An O atom (neighbours Ga at 1.82 Å (which has 4 O), Ga at 1.94 Å (5 O), Ga at 1.95 Å (4 O); 4.22 Å from the defect) at an O vacancy holding one H (charge 0; as H on metal; the missing O was bonded to 1 In and 3 Ga; nearest metals Ga at 1.8 Å, Ga at 2.0 Å, Ga at 2.4 Å, In at 2.5 Å and Ga at 3.3 Å) in amorphous In-Ga-Zn oxide (In:Ga:Zn = 1:4:1) was studied in LAK on r²SCAN geometries (remark: a learned potential made the glass; this form is never the stable one in HSE06), where its net s spin on the atom (in its PAW sphere) equals 0.009 electrons and its net p spin on the atom (in its PAW sphere) equals 0.063 electrons.

Within r²SCAN ΔSCF, a complex of a fluorine atom occupying an oxygen lattice site and a nitrogen atom occupying an oxygen lattice site in ZrHfO4 (space group Pc) (polar orthorhombic phase, Hf and Zr in alternate (001) planes, charge -2, on the O site with 2 Zr at 2.04 to 2.16 Å and 1 Hf at 2.13 Å and the O site with 2 Hf at 2.12 to 2.24 Å and 2 Zr at 2.15 to 2.26 Å, atom: F with 2 Zr at 2.23 to 2.28 Å, 1 Hf at 2.24 Å, 6 O at 2.49 to 2.83 Å and 1 N at 2.83 Å, part of the defect) (remark: such values missed their lab check, which had only other elements; less sure, as charge may have moved towards the hole) is found to have a core-level F 1s binding-energy shift (relative to F on O's site at charge +1) of -0.62 eV and a final-state (screening) part of the F 1s shift (relative to F on O's site at charge +1) of -0.09 eV.

Within PBEsol on r²SCAN geometries, titanium diffusion by exchange with a vacancy in Mo (space group Im-3m) (on Mo's site, paired with a vacancy of Mo) (remark: the same calculation in r2SCAN missed its lab check on differences between solutes) is found to have an activation energy of diffusion with equilibrium vacancies of 4.38 eV and an activation energy of diffusion at a fixed vacancy concentration of 1.40 eV.

Within r²SCAN, an O atom (neighbours In at 2.06 Å (which has 5 O), In at 2.14 Å (5 O), In at 2.19 Å (6 O); 3.16 Å from the defect) at an O vacancy (charge 0; the missing O was bonded to 3 In and 1 Zn; nearest metals In at 2.0 Å, In at 2.4 Å, Zn at 2.6 Å, In at 2.8 Å and Zn at 3.4 Å) in amorphous InZnO_x (In/Zn = 1/1) (remark: such values missed their lab check; a learned potential made the glass) is found to have a quadrupole coupling C_Q of ¹⁷O of 2.99 MHz and a field-gradient asymmetry η of 0.34.

CsCl-type IrAl(110) / 7.9 Cl atoms nm⁻² / CsCl-type IrAl(110) (listed from the bottom up, close-packed rows parallel) was studied in r²SCAN (remark: this method missed its lab check; an idealized interface), where its work of separation (at the weakest cut) equals 0.29 J/m².

Within r²SCAN+rVV10, a cluster of 6 molybdenum atoms on the (101) face of α-cristobalite SiO2 bearing 4.9 NH2 groups per square nanometer (lowest form found, unreacted with the surface) (remark: this method missed its lab check; may include a change of the surface itself; rests on an intact structure that is metastable against reacting with the surface; the surface is metastable, as it has a lower form) is found to have a binding energy per atom against isolated adatoms (positive if bound) of 2.54 eV, an energy to detach one atom as an isolated adatom of 3.80 eV, an energy per atom relative to the bulk metal of 2.91 eV, a binding energy per atom against free atoms (positive if bound) of 3.08 eV, an energy to split into adsorbed clusters of 4 and 2 atoms of 4.27 eV and an energy to split into adsorbed clusters of 3 and 3 atoms of 5.70 eV.

Within r²SCAN on r²SCAN+rVV10 geometries, an O atom (bonded to C, and to 2 Hf of the surface) of intact adsorbed acetone on a-HfO2 (6.7 OH/nm²) (coverage 0.84 per nm²) (remark: one small patch, and a learned potential made the glass; a bond of the surface opens) is found to have a Bader charge of O (ground state) of -1.26 e, a Bader charge of O (with the core hole, counting its charge) of -0.74 e and an adsorbate's gain of Bader electrons with the core hole (which overstates the charge transfer) of 0.32.

Within r²SCAN+rVV10 on r²SCAN geometries, an additional aluminum atom in the amorphous InGaZnO4 matrix (charge +3, Fermi level at mid-gap, mean over cells' lowest sites) (remark: not checked against measurements; a learned potential made the glass) is found to have a solution energy (against bulk Al) of -6.83 eV and a solution energy (against a free Al atom) of -10.56 eV.

a pair of neutral Al and Ru atoms in vacuum (lowest electronic state found) was studied in scalar-relativistic r²SCAN, where its highest occupied orbital energy (1.1 Å apart) equals -3.82 eV, its highest occupied orbital energy (1.2 Å apart) equals -4.25 eV, its highest occupied orbital energy (1.3 Å apart) equals -3.68 eV, its highest occupied orbital energy (1.4 Å apart) equals -3.95 eV, its highest occupied orbital energy (1.5 Å apart) equals -4.02 eV and its highest occupied orbital energy (1.6 Å apart) equals -3.81 eV.

Within B3LYP-D4/C-PCM, the fourth transition state in the aqueous cleavage of the Si-O bond of SiF3-OPO(OH)2 (a cluster model of phosphosilicate glass) by HF (3 further explicit waters, etchant at 1 mol/L, associative path; at this point: Si-O breaks and H transfer) is found to have a Si-O distance (bond to the leaving group) of 2.947 Å and a magnitude of the imaginary frequency of 67 cm-1.

Within GGA-PBEsol, random substitution of nitrogen by chlorine in Mo2N (space group I4_1/amd) (3.1 per 100 lattice sites, or 9% of the N sites) (remark: the perfect host distorts too; even the perfect host changes shape in PBEsol, so it may not keep this structure; not fully relaxed) is found to have a typical distance from Cl to the nearest Cl of 4.73 Å, a typical distance from Cl to the nearest N of 2.66 Å, a typical distance from Cl to the nearest Mo of 2.26 Å, a typical distance from N to the nearest N of 2.79 Å, a typical distance from N to the nearest Mo of 2.08 Å and a typical distance from Mo to the nearest Mo of 2.72 Å.

Within CCSD(T)//PBE0-D3(BJ), the gas-phase reaction RhCp(CO)(NMe3) → RhCp(NMe3) + CO (remark: not checked against measurements) is found to have a bond dissociation enthalpy at 298 K of 226.0 kJ/mol.